Computed values

Sc<sub>2</sub>MnNiGa<sub>4</sub> (space group Amm2) by r²SCAN (remark: metallic, and in good metals electrons carry most of the heat) => bulk over shear modulus 1.68, longitudinal sound speed 5.47 km/s, transverse sound speed 3.15 km/s, mean sound speed 3.50 km/s, Debye temperature 413 K, minimum lattice thermal conductivity 1.0 W/(m K)
La<sub>4</sub>AlSi<sub>3</sub> (space group Pmm2) by r²SCAN (remark: metallic, and in good metals electrons carry most of the heat) => bulk over shear modulus 1.54, longitudinal sound speed 4.77 km/s, transverse sound speed 2.81 km/s, mean sound speed 3.11 km/s, Debye temperature 310 K, minimum lattice thermal conductivity 0.64 W/(m K)
BaSrInNbO6 (space group F-43m) by r²SCAN => bulk over shear modulus 1.92, longitudinal sound speed 6.54 km/s, transverse sound speed 3.63 km/s, mean sound speed 4.04 km/s, Debye temperature 499 K, minimum lattice thermal conductivity 1.3 W/(m K)
SrSn(PO<sub>4</sub>)<sub>2</sub> (space group C2/m) by r²SCAN => bulk over shear modulus 1.56, longitudinal sound speed 5.75 km/s, transverse sound speed 3.38 km/s, mean sound speed 3.74 km/s, Debye temperature 470 K, minimum lattice thermal conductivity 1.2 W/(m K)
AgCuHgSnTe<sub>4</sub> (space group I-4) by r2SCAN+rVV10 => bulk over shear modulus 2.98, longitudinal sound speed 3.25 km/s, transverse sound speed 1.56 km/s, mean sound speed 1.76 km/s, Debye temperature 166 K, minimum lattice thermal conductivity 0.36 W/(m K)
orthorhombic TmVO<sub>3</sub> by r2SCAN+U => bulk over shear modulus 2.29, longitudinal sound speed 6.35 km/s, transverse sound speed 3.33 km/s, mean sound speed 3.73 km/s, Debye temperature 501 K, minimum lattice thermal conductivity 1.5 W/(m K)
MgAu<sub>3</sub>In (space group Cm) by r²SCAN (remark: metallic, and in good metals electrons carry most of the heat) => bulk over shear modulus 3.85, longitudinal sound speed 3.14 km/s, transverse sound speed 1.38 km/s, mean sound speed 1.56 km/s, Debye temperature 176 K, minimum lattice thermal conductivity 0.47 W/(m K)
GdPdHg (space group P-62m) by r²SCAN (remark: metallic, and in good metals electrons carry most of the heat) => bulk over shear modulus 3.51, longitudinal sound speed 3.31 km/s, transverse sound speed 1.50 km/s, mean sound speed 1.70 km/s, Debye temperature 181 K, minimum lattice thermal conductivity 0.45 W/(m K)
SrAg<sub>5</sub>Zn<sub>2</sub> (space group Immm) by r²SCAN (remark: metallic, and in good metals electrons carry most of the heat) => bulk over shear modulus 3.54, longitudinal sound speed 3.46 km/s, transverse sound speed 1.57 km/s, mean sound speed 1.76 km/s, Debye temperature 193 K, minimum lattice thermal conductivity 0.50 W/(m K)
VW<sub>2</sub>Cr<sub>3</sub> (space group P4/mmm) by r²SCAN (remark: metallic, and in good metals electrons carry most of the heat) => bulk over shear modulus 1.98, longitudinal sound speed 5.67 km/s, transverse sound speed 3.11 km/s, mean sound speed 3.47 km/s, Debye temperature 435 K, minimum lattice thermal conductivity 1.2 W/(m K)
SrNiPdGa<sub>5</sub> (space group Imm2) by r²SCAN (remark: metallic, and in good metals electrons carry most of the heat) => bulk over shear modulus 1.79, longitudinal sound speed 4.43 km/s, transverse sound speed 2.51 km/s, mean sound speed 2.79 km/s, Debye temperature 317 K, minimum lattice thermal conductivity 0.77 W/(m K)
Ca<sub>2</sub>SnTe<sub>3</sub> (space group Immm) by r2SCAN+rVV10 => bulk over shear modulus 1.66, longitudinal sound speed 3.95 km/s, transverse sound speed 2.28 km/s, mean sound speed 2.53 km/s, Debye temperature 237 K, minimum lattice thermal conductivity 0.47 W/(m K)
Zr<sub>5</sub>Fe<sub>4</sub>Zn (space group P4/mmm) by r²SCAN (remark: metallic, and in good metals electrons carry most of the heat) => bulk over shear modulus 2.56, longitudinal sound speed 4.97 km/s, transverse sound speed 2.52 km/s, mean sound speed 2.82 km/s, Debye temperature 329 K, minimum lattice thermal conductivity 0.85 W/(m K)
Ta<sub>2</sub>CTeS (space group P3m1) by r2SCAN+rVV10 (remark: metallic, and in good metals electrons carry most of the heat) => bulk over shear modulus 1.44, longitudinal sound speed 3.79 km/s, transverse sound speed 2.27 km/s, mean sound speed 2.51 km/s, Debye temperature 288 K, minimum lattice thermal conductivity 0.68 W/(m K)
FePt8Cu2 (space group C2/m) by r²SCAN (remark: metallic, and in good metals electrons carry most of the heat) => bulk over shear modulus 3.13, longitudinal sound speed 4.33 km/s, transverse sound speed 2.05 km/s, mean sound speed 2.30 km/s, Debye temperature 282 K, minimum lattice thermal conductivity 0.79 W/(m K)
LaCuMg<sub>2</sub>S<sub>4</sub> (space group Cmcm) by r²SCAN => bulk over shear modulus 2.16, longitudinal sound speed 5.63 km/s, transverse sound speed 3.01 km/s, mean sound speed 3.36 km/s, Debye temperature 373 K, minimum lattice thermal conductivity 0.90 W/(m K)